Simulation summary

Q: What does DD-RSH-CAM give for Ta on Hf's site in HfZrO4 (space group P21) (an ordered alloy) (remark: this method missed its lab check)?
A: The highest stable charge state is 1 e and the lowest stable charge state is -3 e.

Task: estimate the r2SCAN with HSE06 band edges result for silver substituting for silicon in 4H-SiC (site 2b, first coordination shell 4 × C, average site–C distance 1.89 Å) (remark: a further charge may be stable).
Answer: highest stable charge state 1 e and lowest stable charge state -3 e